{"formula": "uncovered (101̄0) surface of hexagonal wurtzite-type ZnO", "case": "ordered monolayer of the phosphonic acid C12H11O3P (R-PO(OH)2 → RPO3H* + H*, R = biphenyl-4-yl, H* on a surface anion), molecular coverage 3.98 nm⁻², 2 per periodic cell", "xc": "rev-vdW-DF2", "remark": "this kind of calculation missed its lab check; such tilts were far too large; protons moved, so the layer isn't quite the equation's product", "mean tilt angle θ of the tails relative to the surface normal [°]": 21}
{"formula": "clean Au(111)", "case": "ordered monolayer of the carboxylic acid C12H24O3 (R-COOH → RCOO* + ½ H2, R = 11-hydroxyundecyl), molecular coverage 3.92 nm⁻², 2 per periodic cell", "xc": "rev-vdW-DF2", "remark": "this kind of calculation missed its lab check; such tilts were far too large; without the herringbone reconstruction", "mean tilt angle θ of the tails relative to the surface normal [°]": 50}
{"formula": "clean Rh(111)", "case": "ordered monolayer of the carboxylic acid C7HF5O2 (R-COOH → RCOO* + ½ H2, R = pentafluorophenyl), molecular coverage 3.22 nm⁻², 2 per periodic cell", "xc": "rev-vdW-DF2", "remark": "this kind of calculation missed its lab check; such tilts were far too large", "mean tilt angle θ of the tails relative to the surface normal [°]": 2.5}
{"formula": "clean Ti(0001)", "case": "ordered monolayer of the phosphonic acid C12H27O3P (R-PO(OH)2 → RPO3H* + ½ H2, R = dodecyl), molecular coverage 3.85 nm⁻², 2 per periodic cell", "xc": "rev-vdW-DF2", "remark": "this kind of calculation missed its lab check; r2SCAN+rVV10's magnetism here may be an artefact; such tilts were far too large; a packing that reacted further is lower, so the layer may not last; without spin, though the layer may be magnetic", "mean tilt angle θ of the tails relative to the surface normal [°]": 46}
{"formula": "bare (110) surface of NiAl", "case": "ordered monolayer of the thiol C6H5F9S (R-SH → RS* + ½ H2, R = 1H,1H,2H,2H-perfluorohexyl), molecular coverage 3.46 nm⁻², 2 per periodic cell", "xc": "rev-vdW-DF2", "remark": "this kind of calculation missed its lab check; such tilts were far too large", "mean tilt angle θ of the tails relative to the surface normal [°]": 40.5}
{"formula": "4H-SiC(0001) with one OH on every top-layer Si atom", "case": "ordered monolayer of the silanetriol C11H26O4Si (O-H* + R-Si(OH)3 → O-Si(OH)2R* + H2O, R = 11-hydroxyundecyl), molecular coverage 4.88 nm⁻², 2 per periodic cell", "xc": "rev-vdW-DF2", "remark": "this kind of calculation missed its lab check; on the hexagonally stacked one of this polytype's two terraces; such tilts were far too large; the silanes aren't cross-linked", "mean tilt angle θ of the tails relative to the surface normal [°]": 20.5}
{"formula": "bare AlN(10-10)", "case": "ordered monolayer of the carboxylic acid C12H24O2 (R-COOH → RCOO* + H*, R = undecyl, H* on a surface anion), 2.59 molecules per nm², 2 per cell", "xc": "rev-vdW-DF2", "remark": "this kind of calculation missed its lab check; such tilts were far too large", "mean tilt angle θ of the tails relative to the surface normal [°]": 62.5}
{"formula": "Ge(111), with one H on each top Ge atom", "case": "ordered monolayer of the alkyne C8H6 (Ge-H* + R-C≡CH → Ge-CH=CHR*, R = phenyl), 3.61 molecules per nm², 2 per cell", "xc": "rev-vdW-DF2", "remark": "this kind of calculation missed its lab check; such tilts were far too large", "mean tilt angle θ of the tails relative to the surface normal [°]": 10}
{"formula": "uncoated rutile-phase GeO₂(110)", "case": "ordered monolayer of the sulfonic acid C6H6O3S (R-SO3H → RSO3* + H*, R = phenyl, H* on a surface anion), molecular coverage 4.2 nm⁻², 3 per periodic cell", "xc": "rev-vdW-DF2", "remark": "this kind of calculation missed its lab check; sensitive to the slab's thickness; such tilts were far too large; not every molecule is bonded to the surface; protons moved, so the layer isn't quite the equation's product", "mean tilt angle θ of the tails relative to the surface normal [°]": 36}